formula  space group  functional  result
Zr4CoRu3  P4/mmm, #123  r²SCAN  plasma energy 3.97 eV; rms Fermi velocity ⟨v_F²⟩^(1/2) 5.09 ×10⁵ m/s; product of resistivity and mean free path 17.9 ×10⁻¹⁶ Ω m²; minimum plasma energy ħω_p 3.16 eV; largest intraband plasma frequency 4.32 eV; ρλ along the most favorable axis 15.7 ×10⁻¹⁶ Ω m²
La5Ni2Au5  C2/m, #12  r²SCAN  plasma energy 2.99 eV; rms Fermi velocity ⟨v_F²⟩^(1/2) 3.69 ×10⁵ m/s; product of resistivity and mean free path 21.6 ×10⁻¹⁶ Ω m²; minimum plasma energy ħω_p 2.35 eV; largest intraband plasma frequency 3.52 eV; ρλ along the most favorable axis 16.0 ×10⁻¹⁶ Ω m²
Sr2Pd5As2  P4/mmm  r²SCAN  plasma energy 4.10 eV; rms Fermi velocity ⟨v_F²⟩^(1/2) 5.78 ×10⁵ m/s; product of resistivity and mean free path 17.7 ×10⁻¹⁶ Ω m²; minimum plasma energy ħω_p 4.08 eV; largest intraband plasma frequency 4.10 eV; ρλ along the most favorable axis 17.4 ×10⁻¹⁶ Ω m²
Y3MgZn8  R3m, #160  r²SCAN  plasma energy 3.36 eV; rms Fermi velocity ⟨v_F²⟩^(1/2) 4.49 ×10⁵ m/s; product of resistivity and mean free path 20.7 ×10⁻¹⁶ Ω m²; minimum plasma energy ħω_p 2.61 eV; largest intraband plasma frequency 3.67 eV; ρλ along the most favorable axis 17.5 ×10⁻¹⁶ Ω m²
Li4AmSb2  R-3m, #166  r²SCAN  plasma energy 1.26 eV; rms Fermi velocity ⟨v_F²⟩^(1/2) 3.44 ×10⁵ m/s; product of resistivity and mean free path 111 ×10⁻¹⁶ Ω m²; minimum plasma energy ħω_p 1.09 eV; largest intraband plasma frequency 1.33 eV; ρλ along the most favorable axis 95.6 ×10⁻¹⁶ Ω m²
YRuAl3  Pm-3m  r²SCAN  plasma energy 3.76 eV; rms Fermi velocity ⟨v_F²⟩^(1/2) 5.26 ×10⁵ m/s; product of resistivity and mean free path 19.0 ×10⁻¹⁶ Ω m²
CoIr3  R-3m, #166  r²SCAN  plasma energy 7.83 eV; rms Fermi velocity ⟨v_F²⟩^(1/2) 5.96 ×10⁵ m/s; product of resistivity and mean free path 5.23 ×10⁻¹⁶ Ω m²; minimum plasma energy ħω_p 6.21 eV; largest intraband plasma frequency 8.52 eV; ρλ along the most favorable axis 4.52 ×10⁻¹⁶ Ω m²
FeZnGe  Pmmm, #47  r²SCAN  plasma energy 2.01 eV; rms Fermi velocity ⟨v_F²⟩^(1/2) 2.48 ×10⁵ m/s; product of resistivity and mean free path 37.5 ×10⁻¹⁶ Ω m²; minimum plasma energy ħω_p 1.17 eV; largest intraband plasma frequency 2.37 eV; ρλ along the most favorable axis 27.0 ×10⁻¹⁶ Ω m²
LaPdPtGa  P-6m2  r²SCAN  plasma energy 4.65 eV; rms Fermi velocity ⟨v_F²⟩^(1/2) 6.28 ×10⁵ m/s; product of resistivity and mean free path 15.3 ×10⁻¹⁶ Ω m²; minimum plasma energy ħω_p 3.61 eV; largest intraband plasma frequency 5.08 eV; ρλ along the most favorable axis 13.1 ×10⁻¹⁶ Ω m²
Y2Ru3Rh  R-3m  r²SCAN  plasma energy 3.63 eV; rms Fermi velocity ⟨v_F²⟩^(1/2) 3.28 ×10⁵ m/s; product of resistivity and mean free path 14.1 ×10⁻¹⁶ Ω m²; minimum plasma energy ħω_p 2.78 eV; largest intraband plasma frequency 3.99 eV; ρλ along the most favorable axis 12.1 ×10⁻¹⁶ Ω m²
Mg6CoSn2  P-62m, #189  r²SCAN  plasma energy 3.48 eV; rms Fermi velocity ⟨v_F²⟩^(1/2) 4.64 ×10⁵ m/s; product of resistivity and mean free path 20.5 ×10⁻¹⁶ Ω m²; minimum plasma energy ħω_p 3.21 eV; largest intraband plasma frequency 3.95 eV; ρλ along the most favorable axis 17.1 ×10⁻¹⁶ Ω m²
La2Pd4Sb3As  P-4m2, #115  r²SCAN  plasma energy 3.74 eV; rms Fermi velocity ⟨v_F²⟩^(1/2) 6.19 ×10⁵ m/s; product of resistivity and mean free path 22.8 ×10⁻¹⁶ Ω m²; minimum plasma energy ħω_p 2.57 eV; largest intraband plasma frequency 4.21 eV; ρλ along the most favorable axis 18.0 ×10⁻¹⁶ Ω m²
CuAuO2  R-3m  r²SCAN  plasma energy 1.35 eV; rms Fermi velocity ⟨v_F²⟩^(1/2) 2.23 ×10⁵ m/s; product of resistivity and mean free path 77.4 ×10⁻¹⁶ Ω m²; minimum plasma energy ħω_p 0.87 eV; largest intraband plasma frequency 1.54 eV; ρλ along the most favorable axis 63.9 ×10⁻¹⁶ Ω m²
CaAu6Zn3  P1, #1  r²SCAN  plasma energy 4.58 eV; rms Fermi velocity ⟨v_F²⟩^(1/2) 6.31 ×10⁵ m/s; product of resistivity and mean free path 16.9 ×10⁻¹⁶ Ω m²; minimum plasma energy ħω_p 4.39 eV; largest intraband plasma frequency 4.75 eV; ρλ along the most favorable axis 16.6 ×10⁻¹⁶ Ω m²
Pd2IrO6  Pnnm, #58  r²SCAN  plasma energy 1.36 eV; rms Fermi velocity ⟨v_F²⟩^(1/2) 2.06 ×10⁵ m/s; product of resistivity and mean free path 59.8 ×10⁻¹⁶ Ω m²; minimum plasma energy ħω_p 1.17 eV; largest intraband plasma frequency 1.60 eV; ρλ along the most favorable axis 45.6 ×10⁻¹⁶ Ω m²
La2AgO2  I4/mmm  r²SCAN  plasma energy 3.06 eV; rms Fermi velocity ⟨v_F²⟩^(1/2) 5.13 ×10⁵ m/s; product of resistivity and mean free path 27.2 ×10⁻¹⁶ Ω m²; minimum plasma energy ħω_p 0.54 eV; largest intraband plasma frequency 3.73 eV; ρλ along the most favorable axis 18.3 ×10⁻¹⁶ Ω m²
La2Pt3Al4Si2  Cmmm, #65  r²SCAN  plasma energy 4.58 eV; rms Fermi velocity ⟨v_F²⟩^(1/2) 6.07 ×10⁵ m/s; product of resistivity and mean free path 14.8 ×10⁻¹⁶ Ω m²; minimum plasma energy ħω_p 3.02 eV; largest intraband plasma frequency 5.33 eV; ρλ along the most favorable axis 10.8 ×10⁻¹⁶ Ω m²
LaCrAl4  Pmma, #51  r²SCAN  plasma energy 2.54 eV; rms Fermi velocity ⟨v_F²⟩^(1/2) 4.14 ×10⁵ m/s; product of resistivity and mean free path 35.6 ×10⁻¹⁶ Ω m²; minimum plasma energy ħω_p 2.39 eV; largest intraband plasma frequency 2.63 eV; ρλ along the most favorable axis 32.5 ×10⁻¹⁶ Ω m²
VRh2Pt  P4/mmm, #123  r²SCAN  plasma energy 5.01 eV; rms Fermi velocity ⟨v_F²⟩^(1/2) 4.08 ×10⁵ m/s; product of resistivity and mean free path 8.78 ×10⁻¹⁶ Ω m²; minimum plasma energy ħω_p 4.92 eV; largest intraband plasma frequency 5.18 eV; ρλ along the most favorable axis 8.22 ×10⁻¹⁶ Ω m²
Sr2Pd2Ag  Immm, #71  r²SCAN  plasma energy 4.28 eV; rms Fermi velocity ⟨v_F²⟩^(1/2) 7.55 ×10⁵ m/s; product of resistivity and mean free path 20.7 ×10⁻¹⁶ Ω m²; minimum plasma energy ħω_p 3.72 eV; largest intraband plasma frequency 4.62 eV; ρλ along the most favorable axis 18.7 ×10⁻¹⁶ Ω m²
CaTa2F11  Ibam, #72  r²SCAN  plasma energy 0.40 eV; rms Fermi velocity ⟨v_F²⟩^(1/2) 1.43 ×10⁵ m/s; product of resistivity and mean free path 445 ×10⁻¹⁶ Ω m²; minimum plasma energy ħω_p 0.07 eV; largest intraband plasma frequency 0.60 eV; ρλ along the most favorable axis 212 ×10⁻¹⁶ Ω m²
TiGeTe3  Pnma, #62  r2SCAN+rVV10  plasma energy 0.31 eV; rms Fermi velocity ⟨v_F²⟩^(1/2) 1.57 ×10⁵ m/s; product of resistivity and mean free path 931 ×10⁻¹⁶ Ω m²; minimum plasma energy ħω_p 0.17 eV; largest intraband plasma frequency 0.46 eV; ρλ along the most favorable axis 495 ×10⁻¹⁶ Ω m²
V2MoRh3  P4/mmm, #123  r²SCAN  plasma energy 6.59 eV; rms Fermi velocity ⟨v_F²⟩^(1/2) 5.02 ×10⁵ m/s; product of resistivity and mean free path 6.21 ×10⁻¹⁶ Ω m²; minimum plasma energy ħω_p 5.53 eV; largest intraband plasma frequency 7.06 eV; ρλ along the most favorable axis 5.23 ×10⁻¹⁶ Ω m²
BaSn3Ge  Cm  r²SCAN  plasma energy 4.22 eV; rms Fermi velocity ⟨v_F²⟩^(1/2) 7.57 ×10⁵ m/s; product of resistivity and mean free path 22.7 ×10⁻¹⁶ Ω m²; minimum plasma energy ħω_p 2.79 eV; largest intraband plasma frequency 4.98 eV; ρλ along the most favorable axis 16.8 ×10⁻¹⁶ Ω m²
Ta4Rh5Ir4  I4/m, #87  r²SCAN  plasma energy 2.85 eV; rms Fermi velocity ⟨v_F²⟩^(1/2) 2.66 ×10⁵ m/s; product of resistivity and mean free path 18.0 ×10⁻¹⁶ Ω m²; minimum plasma energy ħω_p 2.70 eV; largest intraband plasma frequency 3.12 eV; ρλ along the most favorable axis 15.0 ×10⁻¹⁶ Ω m²
Sc3Zr3Al2  Pmmm, #47  r²SCAN  plasma energy 2.31 eV; rms Fermi velocity ⟨v_F²⟩^(1/2) 2.29 ×10⁵ m/s; product of resistivity and mean free path 23.1 ×10⁻¹⁶ Ω m²; minimum plasma energy ħω_p 2.06 eV; largest intraband plasma frequency 2.48 eV; ρλ along the most favorable axis 19.4 ×10⁻¹⁶ Ω m²
YNi6P4  P-6m2, #187  r²SCAN  plasma energy 3.38 eV; rms Fermi velocity ⟨v_F²⟩^(1/2) 3.86 ×10⁵ m/s; product of resistivity and mean free path 17.5 ×10⁻¹⁶ Ω m²; minimum plasma energy ħω_p 3.03 eV; largest intraband plasma frequency 3.99 eV; ρλ along the most favorable axis 12.9 ×10⁻¹⁶ Ω m²
Ti6MoIr5  Cmmm, #65  r²SCAN  plasma energy 4.32 eV; rms Fermi velocity ⟨v_F²⟩^(1/2) 4.11 ×10⁵ m/s; product of resistivity and mean free path 11.7 ×10⁻¹⁶ Ω m²; minimum plasma energy ħω_p 3.49 eV; largest intraband plasma frequency 5.57 eV; ρλ along the most favorable axis 7.22 ×10⁻¹⁶ Ω m²
La4Ni2Ag5  P2/m  r²SCAN  plasma energy 3.07 eV; rms Fermi velocity ⟨v_F²⟩^(1/2) 3.41 ×10⁵ m/s; product of resistivity and mean free path 18.8 ×10⁻¹⁶ Ω m²; minimum plasma energy ħω_p 2.67 eV; largest intraband plasma frequency 3.42 eV; ρλ along the most favorable axis 15.5 ×10⁻¹⁶ Ω m²
CaYPd4Ga2  P-6m2, #187  r²SCAN  plasma energy 5.38 eV; rms Fermi velocity ⟨v_F²⟩^(1/2) 6.62 ×10⁵ m/s; product of resistivity and mean free path 12.1 ×10⁻¹⁶ Ω m²; minimum plasma energy ħω_p 4.03 eV; largest intraband plasma frequency 5.94 eV; ρλ along the most favorable axis 10.1 ×10⁻¹⁶ Ω m²
VRh6Pt5  Cmmm, #65  r²SCAN  plasma energy 5.31 eV; rms Fermi velocity ⟨v_F²⟩^(1/2) 3.92 ×10⁵ m/s; product of resistivity and mean free path 7.55 ×10⁻¹⁶ Ω m²; minimum plasma energy ħω_p 4.79 eV; largest intraband plasma frequency 5.56 eV; ρλ along the most favorable axis 7.04 ×10⁻¹⁶ Ω m²
Zr5AlPb2  I4/mcm, #140  r²SCAN  plasma energy 2.35 eV; rms Fermi velocity ⟨v_F²⟩^(1/2) 2.33 ×10⁵ m/s; product of resistivity and mean free path 24.0 ×10⁻¹⁶ Ω m²; minimum plasma energy ħω_p 1.91 eV; largest intraband plasma frequency 3.04 eV; ρλ along the most favorable axis 15.6 ×10⁻¹⁶ Ω m²